* Be2Ge2P3Sb (C2): SevenNet-l3i5 (machine-learned potential) energy of formation -0.2 eV/atom
* HfPt<sub>2</sub>S<sub>6</sub> (R-3, no. 148), 2D sheet, 1-layer slab: r2SCAN+D3(BJ) energy of formation -0.8 eV/atom
* Ca<sub>3</sub>Au<sub>9</sub>Sn<sub>2</sub> (C2/m, no. 12): r2SCAN+SOC (remark: doubtful: it includes the strain energy of another functional's geometry) energy of formation -0.5 eV/atom
* Y<sub>6</sub>Ni<sub>2</sub>LiCu<sub>3</sub>Al<sub>6</sub> (P-6, no. 174): optPBE-vdW (remark: doubtful: it includes the strain energy of another functional's geometry) energy of formation -0.5 eV/atom
* ScTiNi<sub>4</sub>AlGa (Imm2, no. 44): r²SCAN energy of formation -0.6 eV/atom
* Zr2NiAsP (P63/mmc): r²SCAN energy of formation -1.3 eV/atom
* Ir<sub>4</sub>Al (I4/m, no. 87): r²SCAN energy of formation -0.3 eV/atom
* Hf<sub>3</sub>TaSiGe (Aem2, no. 39): GGA-PBEsol energy of formation -0.7 eV/atom
* TiCrCo10 (P1): OFR2 (remark: doubtful: it includes the strain energy of another functional's geometry) energy of formation 0.0 eV/atom
* PdTe5 (P2/m): DFT-LDA (remark: doubtful: it includes the strain energy of another functional's geometry) energy of formation -0.1 eV/atom
* h-yttrium indium oxide: r2SCAN+D3(BJ)-ATM energy of formation -2.9 eV/atom
* KTaN<sub>2</sub> (I-42d, no. 122): SCAN+rVV10 (remark: doubtful: it includes the strain energy of another functional's geometry) energy of formation -1.1 eV/atom
* SrLaPd<sub>2</sub>As<sub>2</sub> (P-3m1, no. 164): HSE (remark: doubtful: it includes the strain energy of another functional's geometry) energy of formation -1.3 eV/atom
* KNiCl3 (C2/m): GGA-PBEsol energy of formation -1.1 eV/atom
* Co<sub>2</sub>ZnAl<sub>3</sub> (P4/mmm, no. 123): HSE (remark: doubtful: it includes the strain energy of another functional's geometry) energy of formation -0.3 eV/atom
* Ag<sub>2</sub>Cu<sub>3</sub>Al<sub>2</sub> (C2/m, no. 12): GGA-PBEsol energy of formation -0.1 eV/atom